First-principles data

## CsRb2ScP2O8 [P-3m1]
r2SCAN meta-GGA results
lowest ω_opt(Γ) (< 0 if imaginary): 43.68 cm-1

## Nb3Mo5 [P4mm, no. 99]
PET-MAD-S 1.6 (machine-learned potential) results
lowest ω_opt(Γ) (< 0 if imaginary): 60.60 cm-1

## Ra3Sr3Se2O4 [P-1, no. 2]
r2SCAN meta-GGA results
lowest ω_opt(Γ) (< 0 if imaginary): 44.90 cm-1
average high-frequency dielectric constant: 4.093
zero-frequency electronic refractive index (directional average): 2.023

## Mg3ZrRh4 [P4/mmm, no. 123]
MACE-MPA-0 (machine-learned potential) results
lowest ω_opt(Γ) (< 0 if imaginary): 114.1 cm-1

## ZnSiAs2 [R3m], +2% biaxial strain in the (11-20) plane, other dimensions held
PET-MAD-S 1.6 (machine-learned potential) results
lowest ω_opt(Γ) (< 0 if imaginary): 67.23 cm-1

## MgCd4O5 [I4/m, no. 87], under biaxial strain of +1% in the (100) plane
SevenNet-0 (machine-learned potential) results
lowest ω_opt(Γ) (< 0 if imaginary): -52.14 cm-1

## Zr5Ga [P4/mmm]
HSE06 hybrid DFT results
lowest ω_opt(Γ) (< 0 if imaginary): 77.74 cm-1

## Hg4CdSeTe4 [R3m]
Stillinger-Weber (force field) results
lowest ω_opt(Γ) (< 0 if imaginary): 23.51 cm-1

## Rh2ZnAl [Fm-3m, no. 225], uniaxially strained by +2% along [001], zero transverse strain
r2SCAN meta-GGA results
lowest ω_opt(Γ) (< 0 if imaginary): 187.4 cm-1

## NbV2Mo [F-43m, no. 216]
DFT (PBEsol) results
lowest ω_opt(Γ) (< 0 if imaginary): 208.8 cm-1
λ_ep: 0.795
300 K electron mean free path: 3.520 nm

## Ba2Ta2O7 [Imma], +1.2% shear strain between [001] and [010]
r2SCAN meta-GGA results
lowest ω_opt(Γ) (< 0 if imaginary): -39.41 cm-1
average high-frequency dielectric constant: 4.542
zero-frequency electronic refractive index (directional average): 2.131

## BaSrAgBi [F-43m, no. 216], external pressure of 2 GPa
DFT (PBEsol) results
lowest ω_opt(Γ) (< 0 if imaginary): 58.74 cm-1

## HfAu2Mg [P4/mmm]
DFT (PBEsol) results
lowest ω_opt(Γ) (< 0 if imaginary): 69.01 cm-1

## Mg2Cd5STe6 [R3m]
r2SCAN meta-GGA results
lowest ω_opt(Γ) (< 0 if imaginary): 17.29 cm-1

## 3R-LaCuO2, under uniaxial strain of +2% in the [11-20] direction
MACE-MPA-0 (machine-learned potential) results
lowest ω_opt(Γ) (< 0 if imaginary): 108.7 cm-1

## Al7As2Sb5 [R3m, no. 160]
PET-OMAD-S+D3(BJ) (machine-learned potential) results
lowest ω_opt(Γ) (< 0 if imaginary): 29.75 cm-1
average lattice thermal conductivity at room temperature: 22.71 W m-1 K-1
in-plane (⊥ c) lattice thermal conductivity at room temperature: 24.44 W m-1 K-1
κ_L along the c axis at room temperature: 19.25 W m-1 K-1
average κ_L at room temperature (isotopically pure): 23.01 W m-1 K-1

## Hg3SSe2 [P3m1]
DFT (PBEsol) results
lowest ω_opt(Γ) (< 0 if imaginary): 16.36 cm-1
average lattice thermal conductivity at room temperature: 0.697 W m-1 K-1
in-plane (⊥ c) lattice thermal conductivity at room temperature: 0.695 W m-1 K-1
average κ_L at room temperature (isotopically pure): 0.698 W m-1 K-1

## Cs2MgI2Cl2 [I4/mmm, no. 139], under uniaxial strain of -2.25% in the [100] direction
r2SCAN+D3(BJ)-ATM results
lowest ω_opt(Γ) (< 0 if imaginary): 36.72 cm-1
average high-frequency dielectric constant: 3.046
zero-frequency electronic refractive index (directional average): 1.745

## SrLaAg2Ga2 [P-3m1, no. 164]
SevenNet-0 (machine-learned potential) results
lowest ω_opt(Γ) (< 0 if imaginary): 45.60 cm-1

## BaSrICl3 [R3m]
r2SCAN meta-GGA results
lowest ω_opt(Γ) (< 0 if imaginary): 44.05 cm-1
average high-frequency dielectric constant: 2.911
zero-frequency electronic refractive index (directional average): 1.706
n_e − n_o: -0.010

## In4SnSb [P4mm, no. 99]
r2SCAN meta-GGA results
lowest ω_opt(Γ) (< 0 if imaginary): -35.10 cm-1

## MgScCu4 [F-43m], +2% uniaxial strain along [111], other dimensions held
r2SCAN meta-GGA results
lowest ω_opt(Γ) (< 0 if imaginary): 116.2 cm-1

## Al7P4Sb3 [R3m, no. 160], fixed Ga7P4Sb3 cell
DFT (PBEsol) results
lowest ω_opt(Γ) (< 0 if imaginary): 33.22 cm-1

## CsLiTeCl6 [P312, no. 149], external pressure of 2 GPa
r2SCAN meta-GGA results
lowest ω_opt(Γ) (< 0 if imaginary): 35.97 cm-1
average high-frequency dielectric constant: 3.134
zero-frequency electronic refractive index (directional average): 1.770
n_e − n_o: -0.110

## CsRbInGaO4 [I-4]
DFT (PBEsol) results
lowest ω_opt(Γ) (< 0 if imaginary): 65.69 cm-1
average high-frequency dielectric constant: 3.668
zero-frequency electronic refractive index (directional average): 1.915
n_e − n_o: -0.033

## YbPt2Si2 [I4/mmm, no. 139]
r2SCAN meta-GGA results
remark: doubtful
lowest ω_opt(Γ) (< 0 if imaginary): 62.66 cm-1

## Fr2AgGaF6 [Fm-3m], -0.75% biaxial strain in the (111) plane
r2SCAN meta-GGA results
lowest ω_opt(Γ) (< 0 if imaginary): 61.45 cm-1

## K3Cu3P2 [R-3m, no. 166]
DFT (PBEsol) results
lowest ω_opt(Γ) (< 0 if imaginary): 80.95 cm-1

## MnAl [Pm-3m, no. 221], under biaxial strain of +1% in the (111) plane
r2SCAN meta-GGA results
lowest ω_opt(Γ) (< 0 if imaginary): 294.5 cm-1

## Ta2WNbC4 [Cmmm, no. 65]
MACE-MPA-0 (machine-learned potential) results
lowest ω_opt(Γ) (< 0 if imaginary): -59.88 cm-1

## Ge2Sn4Se5Te [P3m1, no. 156], under biaxial strain of -0.5% in the (11-20) plane
DFT (PBEsol) results
lowest ω_opt(Γ) (< 0 if imaginary): 28.51 cm-1

## Hf2S [P63/mmc, no. 194]
MACE-MPA-0 (machine-learned potential) results
lowest ω_opt(Γ) (< 0 if imaginary): 60.01 cm-1